Q: What does optB88-vdW give for LiAg2NbSe2S2 in P2?
A: The volume is 29 Å³/atom.

Task: estimate the PBEsol+SOC result for Ba2AlSi3 in Imm2.
Answer: density of states within about 0.2 eV of the Fermi level 0.543 states/eV per atom

Task: estimate the SCAN0 result for tetragonal Rb2NaAuO in P4/mmm (fixed K2NaAuO cell).
Answer: calculated band gap 2.3 eV

Task: estimate the DFT (PBEsol) result for orthorhombic Y2AlSi2 in Immm.
Answer: lowest optical phonon at the zone centre (negative if imaginary) 143.4 cm⁻¹